Simulation summary

diamond cubic Si [Fd-3m, cubic], substitutional platinum complexed with the fluorine interstitial (Pt(Si)–F(i)), charge +1, atom: Si with 1 F at 1.63 Å and 3 Si at 2.33 Å, 1.6 Å from the defect | r2SCAN ΔSCF (remark: such values missed their lab check; one k-point can split like atoms by about 0.3 eV; the frozen core may make Si's shifts 10 to 20% too large) | binding-energy shift of the Si 2p photoemission peak from its position in the defect-free material: 1.16 eV | Si 2p initial-state CLS vs. defect-free bulk: 0.84 eV | final-state contribution to the Si 2p core-level shift relative to the perfect crystal: 0.32 eV
bare Cu2O(111) surface, ordered monolayer of the phosphonic acid C6H6F9O3P (R-PO(OH)2 → RPO3H* + H*, R = 1H,1H,2H,2H-perfluorohexyl, H* on a surface anion), 1.61 molecules/nm², 1 per cell | rev-vdW-DF2 (remark: this kind of calculation missed its lab check; such changes were mostly too negative; a non-stoichiometric surface may be more stable; protons moved, so the layer isn't quite the equation's product; includes a rearrangement of the surface) | change in work function after coating, taken as the vacuum-level step with band bending neglected: -0.89 eV
BaTiO3 (perovskite), (110) film at -2% biaxial strain, space group Amm2, pseudocubic axes a ≤ b, single domain at 0 K and fixed strain | DFT (PBEsol) (remark: the same calculation in r2SCAN+rVV10 missed its lab check; the cell is polar, so this may be a frozen ferroelectric's response) | min. principal dielectric constant (static): 40.6 | principal static dielectric constant ε2 (ε1 ≤ ε2 ≤ ε3): 53.2 | largest eigenvalue of the static dielectric tensor: 238
Hf0.5Zr0.5O2 in the polar orthorhombic Pca2_1 structure with La replacing 6.25% and Ti replacing 3.12% of the cations, charge-balanced by vacancies on 1.56% of the O sites, zero external stress, one Zr15Hf14La2TiO63 SQS supercell, one domain, index 1 for the long axis and 3 for the polar axis, pointing along P relative to fluorite | DFT (PBEsol) (remark: not checked against measurements) | elastic stiffness coefficient c44 (Voigt notation): 78 GPa | elastic stiffness coefficient c55 (Voigt notation): 70 GPa | elastic stiffness coefficient c66 (Voigt notation): 104 GPa
gas-phase reaction AlHBr2 → AlBr2 + H | ωB97M-V//PBE0-D3(BJ) (remark: not checked against measurements) | BDE_298: 348.7 kJ mol⁻¹ | ΔGr at 298 K and 1 bar: 314 kJ mol⁻¹ | ΔGr at 500 K and 1 bar: 290 kJ mol⁻¹ | ΔGr at 700 K and 1 bar: 266 kJ mol⁻¹
bare Ru(0001), N atom (in N2; bonded to N) of reacted N2O (split into N2 (on Ru) and O (on Ru)), coverage 0.99 per nm² | PBEsol ΔSCF on r2SCAN+rVV10 geometries (remark: other products may be lower) | N 1s XPS peak position on a Fermi-referenced binding-energy scale calibrated with one measured line: 398.69 eV
fcc Cu, nickel–vacancy pair moving on the copper sublattice, path: the lowest for long-range travel | r2SCAN meta-GGA (remark: a rival form or path lies close; the same calculation in PBEsol missed its lab check) | activation volume for migration (positive when the barrier increases with pressure): 1.7 Å3 | dE_m/dε for in-plane biaxial strain, (111) plane (ε > 0 in tension, min. over orientations): -22 meV/% | biaxial strain sensitivity of the activation energy for migration, (111) plane, tension positive, signed maximum over orientations: -22 meV/% | min. dE_m/dε over orientations (uniaxial stress ∥ [100], tensile ε > 0): -64 meV/% | max. dE_m/dε over orientations (uniaxial stress ∥ [100], tensile ε > 0): 28 meV/%
SiCl2F* decomposition to SiClF* + Cl* on the Si termination of C49-TiSi2(021) in the a < c < b cell setting | r2SCAN+rVV10//rev-vdW-DF2 (remark: not checked against measurements) | reaction energy relative to isolated adsorbed species, without coadsorbate interactions: -0.61 eV
splitting of surface-bound SiH3CH3 into adsorbed SiH2CH3 and one hydrogen adatom on the silicon-terminated (112) face of tetragonal MoSi2 precovered with 14.5 fluorine atoms per square nanometer, in-plane cell area 1.24 nm² | rev-vdW-DF2 (remark: this method missed its lab check on clean surfaces' barriers; the surface itself rearranges; the layer has a lower arrangement that the search missed; the layer rearranges into a higher form than its reference, and a lower one may exist; may include a further rebuilding of the surface) | barrier height from the adsorbed reactant to the transition state: 0.83 eV | reverse activation barrier from the separately adsorbed products: 0.83 eV
amorphous mixed oxide of indium, gallium and zinc in the atomic proportions 3:2:1, In atom (neighbours O at 2.01, 2.13, 2.19 and 2.22 Å; nearest metal Ga at 2.86 Å; 1.91 Å from the defect) with the most spin in its sphere at an O vacancy (charge +1; the missing O was bonded to 3 In and 1 Ga; nearest metals In at 1.9 Å, In at 2.3 Å, In at 2.5 Å, Ga at 2.8 Å and In at 3.8 Å) | HSE06 on r2SCAN geometries (remark: not checked against measurements; a learned potential made the glass; it may ionize in a larger cell; this method's Ga and In couplings were 30 to 70% too small in two measured radicals; the isotropic part lacks core polarization; this form is never the stable one in HSE06) | isotropic hyperfine constant A_iso of ¹¹⁵In: 2456 MHz | principal value of A(¹¹⁵In) with the smallest magnitude: 2388 MHz | ¹¹⁵In A-tensor principal value (middle by absolute value): 2393 MHz | largest-magnitude eigenvalue of the In-115 hyperfine matrix: 2587 MHz
gaseous Os(OH)3, name: trihydroxoosmium | PBE0-D3(BJ)//ωB97X-D3(BJ) (remark: not checked against measurements; a ground state's spin is unsure) | adiabatic EA: 1.10 eV | VDE of the anion: 1.25 eV
amorphous mixed oxide of indium, gallium and zinc in the atomic proportions 3:1:2, In atom (neighbours O at 2.05, 2.13, 2.19 and 2.26 Å; H at 1.82 Å; nearest metal In at 3.03 Å; 1.82 Å from the defect) at an O vacancy holding one H (charge +1; as H on metal; the missing O was bonded to 3 In and 1 Ga; nearest metals In at 2.0 Å, In at 2.2 Å, In at 2.3 Å, Ga at 2.8 Å and Zn at 3.2 Å) | r2SCAN meta-GGA (remark: not checked against measurements; a learned potential made the glass; without the cell's charged background, about 0.2 eV higher per unit of positive charge; with the core hole its sign may differ) | initial-state In 1s core-level binding energy shift relative to the In average in the defect-free film: 0.70 eV | initial-state indium 1s core-electron binding energy minus that of the same atom without the defect: 0.29 eV
elementary step CH3NCH(ad) → CH3N(ad) + CH(ad) on HfSi(210) terminated by Si atoms (axis order b < c < a) | harmonic transition-state theory on optB88-vdW//rev-vdW-DF2 (remark: the same calculation in rev-vdW-DF2 missed its lab check on barriers) | log10 k_fwd (s⁻¹) at 200 °C: 3.5 | log10 k_fwd (s⁻¹) at 300 °C: 5.3 | log10 k_fwd (s⁻¹) at 400 °C: 6.5 | log10 of the reverse reaction rate per site in s⁻¹ at unit coverages and 300 °C: -4.3
amorphous Al2SiO5, one Ar atom, at one cell's lowest site, centred 2.46 Å from the nearest atom of the undisturbed glass, closest contact Ar to O 2.73 Å | rev-vdW-DF2 on r2SCAN+rVV10 geometries (remark: not checked against measurements; a learned potential made the glass) | solution energy (relative to the free gas, negative if bound): 0.40 eV
surface dissociation step Ti(NH)I3* + * → Ti(NH)I2* + I* on N/Ti-terminated TiN(100) | rev-vdW-DF2 (remark: this method missed its lab check) | barrier height from the adsorbed reactant to the transition state: 0.45 eV
the gas-phase dissociative ionization e⁻ + Si(O)Me → SiMe⁺ + O + 2 e⁻ | PBE0-D3(BJ)//ωB97X-D3(BJ) (remark: not checked against measurements) | thermodynamic threshold energy at 0 K: 13.10 eV
the aqueous cleavage of the Si-Cl bond of SiCl2(OH)-Cl by HF2⁻, 3 further explicit waters, etchant at 1 mol/L, associative path | ωB97M-V/C-PCM//B3LYP-D4 (remark: this method missed its lab check) | ΔGRC relative to isolated reactants (T = 25 °C): 21.1 kJ mol⁻¹ | ΔG at 25 °C from the separated reactants to the first transition state (Si–F bond formation with hydrogen transfer): 27.7 kJ mol⁻¹ | Gibbs free energy of the intermediate (adduct) relative to the separated reactants at 25 °C: -31.6 kJ mol⁻¹ | ΔG‡(TS2) with respect to the separated reactants for Si–Cl bond scission at 25 °C: -24.6 kJ mol⁻¹ | free energy of the product complex with respect to the isolated reactants at 25 °C: -83.0 kJ mol⁻¹
amorphous SiO2 with 4.1 Si-CH3 per nm², band of the symmetric C-H stretch of CH3 bonded to Si (6 modes per cell), in-plane cell area of 1.5 nm² | DFT (PBEsol) (remark: one small patch, and a learned potential made the glass) | average interatomic distance in the bonds that stretch: 1.102 Å
N dangling bond (backed by three Ga) near the interface of Si3N4 on the polar faces of GaN, 0.8 Å into the GaN from interface 2, the N face, (000-1), of GaN against Si3N4, total charge 0, reaction: N-H + H′2 → N-H′ + HH′ | RPBE (remark: one path at one site in one model; an end point may not be fully relaxed; not checked against measurements) | energy of the reaction end point, taking the isolated charge-neutral passivated site plus H2(g) as zero: 0.83 eV
splitting of the silicon–nitrogen bond of Si(OH)2-NH in the Si(OH)2NH(SiH2NH)2 ring, a molecular model of silicon nitride, through H3O⁺-mediated acid hydrolysis in water, 3 extra explicit H2O, [etchant] = 1 M, associative pathway | ωB97M-V/SMD//B3LYP-D4 (remark: this method missed its lab check; in ωB97M-V/SMD it lies below a neighboring minimum, so is no barrier from that side) | TS2 free energy vs. free reactants (2 H transfers, 25 °C): 37.1 kJ mol⁻¹ | ΔG‡ for Si-N bond cleavage via TS3 measured from the separated reactants at 25 °C: 44.8 kJ mol⁻¹
Al3Ta [I4/mmm, tetragonal], D022 structure, in shear on (010) along [100], other stresses relaxed | r2SCAN meta-GGA | true shear stress at a shear strain of 1.4%: 2.07 GPa | true shear stress at a shear strain of 3.5%: 5.15 GPa | true shear stress at a shear strain of 7%: 10.1 GPa | true shear stress at a shear strain of 10.5%: 14.6 GPa | true shear stress at a shear strain of 14%: 18.5 GPa | true shear stress at a shear strain of 17.5%: 21.7 GPa
CH3CH2I* → C2H5* + I* on Ir(111) | RPBE//rev-vdW-DF2 (remark: further bonds break past the saddle) | barrier height from the adsorbed reactant to the transition state: 0.28 eV | TS energy vs. gas-phase reactant: 0.13 eV
bare ZrN(100) surface, etch step SF6(g) → 2 F (each on 1 Zr) + SF4 (on 1 Zr), where the SF4 is held only through its F, with no bond from its S to the surface (SF6 breaking its S-F bond), surface area of 1.36 nm² per cell | r2SCAN+rVV10 (remark: not checked against measurements; its electronic state is in doubt) | product energy with respect to the separated reactants: -7.19 eV
bare RuAl(110), O atom (bonded to C, and to Al and Ru of the surface) of intact adsorbed CF3COOH, coverage 1.00 per nm² | r2SCAN on r2SCAN+rVV10 geometries | atoms-in-molecules (AIM) charge on O in the ground state: -1.28 e | q_Bader(O) with the core hole (hole charge included): -0.81 e | number of electrons gained by the adsorbate on core-hole formation from Bader analysis, which overestimates the charge transfer: 0.59
amorphous indium zinc oxide with an atomic In:Zn ratio of 2:1, O atom (bonded to 3 In and 1 Zn; 3.92 Å from the defect) at an O vacancy holding one H (charge -1; as H on metal; the missing O was bonded to 3 In; nearest metals In at 2.0 Å, In at 2.0 Å, In at 2.2 Å, In at 3.3 Å and In at 3.8 Å) | r2SCAN meta-GGA (remark: not checked against measurements; a learned potential made the glass; the structure isn't a minimum in HSE06; it may ionize in a larger cell; metals trap two of the electrons, and in HSE06 such forms are almost never as stable as charge +1; includes a lasting rearrangement of the glass; without the cell's charged background, about 0.2 eV higher per unit of positive charge; with the core hole its sign may differ) | initial-state O 1s core-level binding energy shift relative to the O average in the defect-free film: 0.02 eV | initial-state oxygen 1s core-electron binding energy minus that of the same atom without the defect: -0.05 eV
the gas-phase dissociative electron attachment e⁻ + SiMe3(vinyl) → SiMe3 + C2H3⁻ | ωB97M-V//ωB97X-D3(BJ) (remark: not checked against measurements) | thermodynamic threshold energy at 0 K: 3.66 eV
heavily doped Si (Fd-3m) with In substituting for 0.463% of the host atoms (2.3×10²⁰ cm⁻³), neutral dopants in a periodic supercell, undoped r2SCAN lattice parameters | r2SCAN meta-GGA (remark: the same calculation in HSE06 missed its lab check) | SOC-induced change in optical effective mass (undoped host, rigid bands, same hole concentration): 5 %
surface dissociation step CNH2* + * → CNH* + H* on Al/Ni-terminated NiAl(110) | rev-vdW-DF2 | r(N···H) of the scissile bond in the transition structure: 1.46 Å | magnitude of the TS imaginary frequency with the slab atoms held fixed: 1275 cm⁻¹ | net Bader charge of the adsorbate at the transition state: -1.61 e | ZPVE correction to the forward barrier height: -0.18 eV
one Ru atom on a suspended graphene membrane with two adjacent carbon atoms missing, where the adatom comes to rest | r2SCAN+rVV10 (remark: this method missed its lab check) | distance from the sheet's mid-plane: 0.84 Å
amorphous In-Ga oxide (In:Ga = 3:1), O atom (bonded to 2 In and 1 Ga; 3.89 Å from the defect) at an O vacancy holding two H (charge +2; as one H on metal and a hydroxyl; the missing O was bonded to 2 In and 2 Ga; nearest metals Ga at 2.0 Å, In at 2.2 Å, Ga at 2.2 Å, In at 2.7 Å and Ga at 3.4 Å) | LAK on r2SCAN geometries (remark: such values missed their lab check; a learned potential made the glass) | ¹⁷O QCC (C_Q): 4.30 MHz
bilayer of α-In2Se3 (fourfold side down) on α-In2Se3 (fourfold side up) midway between AcBbA BcCaB and AcBbA CaAbC stacking, biaxially strained by +4%, stacking written from the bottom layer up, anion sites capitalized | rev-vdW-DF2 (remark: not checked against measurements; sensitive to the choice of valence shells) | interlayer sliding energy measured from the AcBbA BcCaB registry: 27.43 meV per unit cell | vertical distance between the nearest atomic planes of adjacent layers: 3.112 Å
amorphous InGaZnO4 with a low mass density of 5.24 g cm⁻³, nearest metal to an H on metal at an O vacancy holding two H (charge +2) | r2SCAN ΔSCF (remark: not checked against measurements; a learned potential made the glass; some sites include a lasting rearrangement of the glass) | Ga 2p ΔBE spread (1σ over the 6 selected sites that are Ga): 0.11 eV